First-principles data

Within PBEsol ΔSCF on HSE06 geometries, a Si atom (bonded to 1 H at 1.49 Å, 2 O at 1.63 Å and 1 Ge at 2.46 Å; bonded to the added H; 0.5 Å into the amorphous SiO2 from the Si0.75Ge0.25/SiO2 interface at the channel's upper face) at interstitial H (charge 0; spin moment 1 μB; 1.4 Å into the amorphous SiO2 from the Si0.75Ge0.25/SiO2 interface at the channel's upper face) in a stack of HfO2/SiO2 on Si0.75Ge0.25(001) pseudomorphically strained to Si (remark: atoms' shifts narrowly missed their lab check; one small model of the interface; the alloy is an ordered stand-in; the mean of any spin-split line; the frozen core made Si's shifts 12% too large in test molecules) is found to have a Si 2p BE shift vs. the same atom without the defect of 0.05 eV.
The band of the antisymmetric Hf-Cl stretch of Cl bonded to Hf (one mode per cell) at the reacting site after the step O-H* + O-HfCl3* → (O)2HfCl2* + HCl (earlier: HfCl4 binds at O-H and loses Cl as HCl) on silicon (100)-(2×1) surface with one OH group and one hydrogen atom per dimer and the groups lined up on one side of the row (1.2 nm² surface cell) was studied in r²SCAN+rVV10 (remark: the product may have lower forms), where its avg. bond length (stretching bonds) equals 2.331 angstrom and its longitudinal Cartesian force constant between the bonded atoms equals 15.1 eV/Å².
Within r²SCAN+rVV10, zb-ZnO (F-43m) (110) free-standing film of 10 cation layers (indexed with a = 4.5 Å, b = 4.5 Å, c = 4.5 Å, (2×2) slab, each surface with 3 adsorbed H2O per 58 Å²) (remark: not checked against measurements; sensitive to the arrangement of H) is found to have an absolute vacuum-level difference between the two surfaces of 0.00 eV and an ionization energy shift with respect to the bare film (referenced to the bulk band edge, average of both faces) of -1.39 eV.
Within HSE06 hybrid DFT, N substituting for O complexed with N substituting for O (NO–NO) in rutile germanium oxide (space group P4_2/mnm, no. 136) (charge +1, spin 1/2, about C1 symmetry, nucleus: Ge with 5 O at 1.87 to 1.89 Å and 1 N at 2.08 Å, 3.11 Å from the atom with the most spin) (remark: this charge is never the stable one; the isotropic part lacks core polarization) is found to have a ⁷³Ge A-tensor principal component with the smallest absolute value of -20.3 MHz, a ⁷³Ge A-tensor principal component (second largest in magnitude) of -20.5 MHz and a ⁷³Ge principal hyperfine coupling constant (largest in magnitude) of -26.0 MHz.
O2 adsorbed on GaN(0001), with H on three in four of the top Ga atoms (coverage 0.95 per nm², intact) was studied in r²SCAN+rVV10 (remark: not checked against measurements; the slab has an unscreened polarization field; at best metastable, as a reacted form is lower in r2SCAN+rVV10), where its energy of adsorption, negative when adsorption is favorable equals -0.37 eV.
An In atom (bonded to 5 O; to 6 O without the defect; 2.17 Å from the defect) at an O vacancy (charge 0; the missing O was bonded to 3 In; nearest metals In at 2.1 Å, In at 2.2 Å, In at 2.8 Å, In at 3.6 Å and In at 3.6 Å) in amorphous In-Ga-Zn oxide (In:Ga:Zn = 10:1:1) was studied in r2SCAN meta-GGA (remark: such values missed their lab check, which had only other elements; a learned potential made the glass; it may ionize in a larger cell; includes a lasting rearrangement of the glass), where its ¹¹⁵In C_Q equals 251 MHz and its asymmetry parameter of the nuclear quadrupole interaction equals 0.10.
An I atom (bonded to Zr of the surface; accepting 2 H bonds from O) of reacted HI (split into I (on Zr) and H (on O)) on hydroxylated monoclinic ZrO2(-111) surface (4.5 bridging OH/nm²) (coverage = 0.75/nm2) was studied in HSE06 ΔSCF on r²SCAN+rVV10 geometries (remark: its lab check passed, but had no case like this; other products may be lower), where its EB(I 3d5/2) (adsorbate-free surface E_vac = 0, calibrated to one experimental line) equals 623.71 eV.
aqueous [Rh(NO3)(H2O)5]²⁺ (octahedral, singlet, ligand bound by 1 O; ligand, in any protonation state: nitrate) was studied in ωB97M-V/SMD//B3LYP-D4 with 12 explicit outer waters, where its sum of IAO charges on the outer-shell water molecules equals 0.76 e.
A C atom (bonded to H, 2 C and Mo; C-C 1.45 to 1.48 Å, C-Mo 2.27 Å) of intact adsorbed Mo(C6H6)2 on bare W(110) (coverage 0.88 per nm²) was studied in r²SCAN on r²SCAN+rVV10 geometries (remark: partly dissociated, with a bond stretched by over 18%), where its initial-state Bader charge of C (no core hole) equals -0.17 e, its Bader charge on C in the core-hole state, including the charge of the hole equals -1.18 e and its adsorbate's uptake of Bader electrons in response to core ionisation (overstates the charge transfer) equals 0.92.
Within ωB97X-D3(BJ), the saddle point for the gas-phase Ni(CH2CHCH2)2 + HI → Ni(CH2CHCH2)I + CH3CHCH2 protonolysis reaction (reaction path with spin multiplicity 1) is found to have a d(H–C) of the forming bond of 1.87 angstrom and a MBO of the forming H–C bond of 0.14.
Within rev-vdW-DF2, CH3CH2CH2CH on the mixed cobalt/silicon-terminated CoSi2 (110) surface is found to have a d_min(C–Si), adsorbate C to surface Si of 1.93 angstrom and a longest C-C bond length in the adsorbate of 1.53 angstrom.
Within PBEsol on HSE06 geometries, Be substituting for Si complexed with Ga substituting for Si (BeSi–GaSi) in 4H-silicon carbide (space group P6_3mc, no. 186) (4H polytype, charge 0, spin 1/2, on the hexagonal site of Si and the hexagonal site of Si, about C1 symmetry, nucleus: Si with 4 C at 1.85 to 1.91 Å, 1.85 Å from the atom with the most spin) (remark: not fully relaxed; probably depends on the cell's size; the isotropic part lacks core polarization) is found to have an isotropic hyperfine interaction with the ²⁹Si nucleus of 5.93 MHz and an anisotropic part b of the silicon-29 hyperfine interaction (where A∥ = a + 2b) of -0.60 MHz.
the aqueous-phase reaction SiF3(Ge(GeH3)3) + H2O2 -> SiF3(OGe(GeH3)3) + H2O (undissociated species, c = 1 mol/L, pure H2O as implicit solvent only) was studied in ωB97M-V/SMD//B3LYP-D4 (remark: checked against only a few measurements), where its ΔG at 25 °C equals -448.4 kJ mol⁻¹ and its electronic reaction energy equals -461.0 kJ mol⁻¹.
Within r²SCAN-D4//ωB97X-D3(BJ), the abstraction B(CH3)3(g) + CH3(g) → B(CH2)(CH3)2(g) + CH4(g) is found to have a reaction enthalpy ΔHr (298 K) of -33.8 kJ mol⁻¹.
Bi-for-Ta substitution in amorphous Ta4N (mean value over the sites sampled) was studied in RPBE on r²SCAN geometries (remark: not checked against measurements; a learned potential made the glass; other atoms move most in some hops; only 2 sites gave a value; sites were chosen for an easy hop of the host's atom), where its energy barrier for hopping into an adjacent Ta vacancy equals 1.10 eV.
A surface Hf atom (bonded to 4 O and 2 H; 0.8 Å below the adsorbate-free surface's top heavy atom) beside reacted SiHMe3 (split into C3H9Si (on Hf and O) and H (on Hf)) on bare monoclinic HfO2(001) (coverage 0.95 per nm²) was studied in PBEsol ΔSCF on r²SCAN+rVV10 geometries (remark: its lab check passed, but had no case like this; the surface is metastable, as it has a lower form; its calibration, in a metal, may not carry over; other products may be lower; less sure for a transition metal in a compound), where its EB(Hf 4f7/2) (adsorbate-free surface E_vac = 0, calibrated to one experimental line) equals 21.75 eV.
Within r²SCAN ΔSCF, K substituting for Sn complexed with Y substituting for Sn (KSn–YSn) in alpha-stannous oxide (charge 0, atom: K with 4 O at 2.61 to 2.66 Å, part of the defect) (remark: such values missed their lab check, which had only other elements) is found to have a K 2p core-level shift with respect to K_Sn in the -1 charge state of 0.21 eV, a K 2p BE shift due to initial-state effects, relative to the K-on-Sn defect at q = -1 of 0.19 eV and a final-state relaxation contribution to the K 2p BE shift (reference: K on the Sn sublattice at charge -1) of 0.02 eV.
out-diffusion of sulfur at the (111) face of palladium (S areal density 1.7 nm⁻², from the energetically preferred site 2.15–4.3 Å below the surface to that in the top 2.15 Å) was studied in BEEF-vdW + harmonic transition-state theory on rescaled rev-vdW-DF2 geometries and vibrations (remark: not checked against measurements; the saddle leads to a state with a displaced host atom), where its log10 of the rate coefficient in 1/s at 200 °C equals 6.2, its log10 of the rate coefficient in 1/s at 300 °C equals 7.5 and its log10 of the rate coefficient in 1/s at 400 °C equals 8.3.
The reaction Ge-H* + GaMe3 → Ge-Me* + GaHMe2 (ligand's swap with surface hydrogen) on H-passivated Ge(100)-(2×1), each dimer atom bonded to one H (1.28 nm² supercell) was studied in transition-state theory on r²SCAN+rVV10 (remark: not checked against measurements), where its log₁₀ of the rate of crossing the barrier from the gas, per free site, in s⁻¹, at p = 1 Torr and T = 100 °C equals -10.2, its log₁₀ of the rate of crossing the barrier from the gas, per free site, in s⁻¹, at p = 1 Torr and T = 200 °C equals -8.2, its log₁₀ of the rate of crossing the barrier from the gas, per free site, in s⁻¹, at p = 1 Torr and T = 300 °C equals -6.9, its log₁₀ of the rate of crossing the barrier from the gas, per free site, in s⁻¹, at p = 1 Torr and T = 400 °C equals -6.0, its log₁₀ of the first-order rate constant for reaction from the adsorbed state, in s⁻¹, at 100 °C equals -3.8 and its log₁₀ of the first-order rate constant for reaction from the adsorbed state, in s⁻¹, at 200 °C equals -0.5.
Within RPBE//rev-vdW-DF2, SiH3OCH3* → CH3O* + SiH3* on the Si-terminated ZrSi2(021) surface (c < a < b) (remark: not checked against measurements) is found to have a reaction energy relative to isolated adsorbed species, without coadsorbate interactions of -1.33 eV.
Within transition-state theory on PBEsol with r²SCAN+rVV10's prefactor, a single Pt adatom at a square-microfacet (A-type) step on the Ag(111) surface (remark: the same calculation in r2SCAN+rVV10 missed its lab check on barriers; the adatom is metastable, as it's lower once it enters or rearranges the surface; only a scale, as the barrier is under 3 kT) is found to have a terrace diffusion hop rate per path at 100 °C of 9.5e+10 s⁻¹, a terrace diffusion hop rate per path at 250 °C of 2e+11 s⁻¹ and a terrace diffusion hop rate per path at 400 °C of 3.1e+11 s⁻¹.
O substituting for As (OAs) in cubic aluminum arsenide (μ_tot(q = +1) = 0 μB, μ_tot(q = 0) = 1 μB) was studied in DD-r²SCAN (remark: such values missed their lab check), where its Eem for electron capture at q = +1 (vertical, if radiative) equals 0.45 eV, its E_opt (vertical), electron photoionization to the conduction band from charge 0 equals 1.43 eV, its Eem for hole capture at q = 0 (vertical, if radiative) equals 0.92 eV and its vertical optical ionization energy, hole to the valence band, initial charge state +1 equals 1.89 eV.
An O atom (bonded to 3 Ga; 2.60 Å from the defect) at interstitial H (charge -1; as a hydroxyl; nearest metals Ga at 2.5 Å, Ga at 2.5 Å, Ga at 2.7 Å, Ga at 2.9 Å and Ga at 3.1 Å) in amorphous Ga2O3 was studied in HSE06 on r²SCAN geometries (remark: such values missed their lab check; a learned potential made the glass; metals trap two of the electrons), where its oxygen-17 quadrupolar coupling C_Q equals 5.61 MHz.
Within LAK on r²SCAN geometries, an O atom (bonded to 2 In and 2 Zn; 2.54 Å from the defect) at an O vacancy holding one H (charge -1; as H on metal; the missing O was bonded to 1 In and 2 Zn; nearest metals Zn at 1.7 Å, In at 1.9 Å, Zn at 2.0 Å, Zn at 3.1 Å and Zn at 3.4 Å) in indium zinc oxide (amorphous, 1 In per 1 Zn) (remark: such values missed their lab check; a learned potential made the glass; it may ionize in a larger cell; metals trap two of the electrons, and in HSE06 such forms are almost never as stable as charge +1) is found to have an oxygen-17 quadrupolar coupling C_Q of -1.03 MHz.
Within r²SCAN+rVV10, the reaction In-O-H* + TiCl4 → In-O-TiCl3* + HCl (next cycle's ligand exchange; following O-H* + InMe3 → O-InMe2* + CH4 and then O-InMe2* + H2O → O-InMe(OH)* + CH4 and then O-InMe(OH)* + H2O → O-In(OH)2* + CH4; the grafted In is bonded to one O and one OH of the surface) on α-cristobalite SiO2(101) with 4.9 single silanols per nm² (1.63 nm² cell) (remark: this method missed its lab check on barriers; a lower path may exist; other bonds change too; the starting surface has a lower form) is found to have a barrier height ΔE‡ referenced to the adsorbed reactant state of 1.08 eV, an energy of the transition state with respect to the infinitely separated reactants of -0.49 eV and an E(TS) − E(adsorbed products) of 0.30 eV.
Within LAK on r²SCAN geometries, a Ga atom (bonded to 4 O; 3.67 Å from the defect) at interstitial H (charge +1; as a hydroxyl; nearest metals Zn at 2.4 Å, Ga at 2.5 Å, Ga at 2.8 Å, Ga at 2.8 Å and Ga at 2.9 Å) in gallium zinc oxide (amorphous, 2 Ga per 1 Zn) (remark: such values missed their lab check; a learned potential made the glass; includes a lasting rearrangement of the glass) is found to have a ⁷¹Ga NMR quadrupolar coupling parameter C_Q of -11.7 MHz.
Within r²SCAN on HSE06 geometries, Y substituting for Hf (YHf) in zircon-type hafnium orthosilicate (charge 0, spin 1/2, about C1 symmetry, nucleus: Y with 8 O at 2.21 to 2.39 Å, part of the defect, 4.8 Å from the atom with the most spin) (remark: the defect's images may have set the spin's place; the isotropic part lacks core polarization) is found to have an isotropic hyperfine constant a of yttrium-89 of -1.93 MHz and an Y-89 axial HFCC b (A∥ = a_iso + 2b) of -1.00 MHz.
a dangling orbital on arsenic back-bonded to two Ga atoms close to where Al2O3 meets the As-terminated (001) face of GaAs (0.7 Å into the GaAs from interface 1, the upper As-terminated (001) face of GaAs against Al2O3, total charge 0, reaction: As• + H2 → As-H + H) was studied in LC-ωPBE (remark: one path at one site in one model; not checked against measurements), where its asymptotic reaction energy (separated reactants to separated products) equals 1.47 eV.
Within r²SCAN on HSE06 geometries, Re substituting for Si (ReSi) in zinc-blende SiGe (an ordered alloy, charge +1, spin 1, about Td symmetry, nucleus: Ge with 3 Si at 2.41 Å and 1 Re at 2.46 Å, 2.46 Å from the atom with the most spin, mean of 4 alike) is found to have a Voronoi atomic spin population ρ of -0.016 electrons.
Within HSE06 on r²SCAN geometries, an O atom (bonded to 2 In, 1 Ga and 1 Zn; to 2 In and 1 Ga without the defect; 3.21 Å from the defect) at interstitial H (charge +1; as a hydroxyl; nearest metals Ga at 2.4 Å, Ga at 2.5 Å, Ga at 2.5 Å, Zn at 2.6 Å and In at 3.1 Å) in amorphous multicomponent oxide with In, Ga and Zn cations in a mole ratio of 1:3:2 (remark: such values missed their lab check; a learned potential made the glass) is found to have an oxygen-17 quadrupolar coupling C_Q of 3.68 MHz.
Within r²SCAN+rVV10, a shorted capacitor of polar (Pca21) Hf0.5Zr0.5O2 (111) between Rh(111) electrodes (6 cation planes thick, ordered alloy, fcc Rh strained to fit the film, abrupt single-domain model, polarization counted from cubic fluorite, with 1/2 O added for each outermost cation at its top interface, polarized away from the top interface, at the interface that the polarization points away from) (remark: not checked against measurements) is found to have a number of contacts from film Zr to electrode Rh, normalized by interface area of 11.0 per nm², a shortest Zr(film)–Rh(electrode) distance of 3.36 angstrom and an average Zr(film)–Rh(electrode) bond length of 3.59 angstrom.
Within harmonic transition-state theory on r²SCAN+rVV10//rev-vdW-DF2, the reaction Si2H6* → 2 SiH3* on Rh(111) precovered with 1.3 hfac per nm² (1.57 nm² cell, hfac: hexafluoroacetylacetonate) (remark: the same calculation in rev-vdW-DF2 missed its lab check on clean surfaces' barriers; it may split as it lands; the path may rise further; only an estimate, as no saddle converged; the slab's lower magnetic state isn't used; further bonds break past the saddle) is found to have a log10 of the forward rate constant in s⁻¹ at 200 °C of 10.6, a log10 of the forward rate constant in s⁻¹ at 300 °C of 10.7 and a log10 of the forward rate constant in s⁻¹ at 400 °C of 10.8.